{"formula": "nickel", "sg": "#225", "case": "surface step with line direction [011] on the (100) plane, unreconstructed, one layer high, from the vicinal (3 -1 1) surface with terraces 3.7 Å wide", "xc": "r2SCAN+rVV10 on rescaled PBEsol geometries", "remark": "this method missed its lab check", "formation energy per step-edge period [meV]": 192, "step energy per unit length [meV/Å]": 78.3}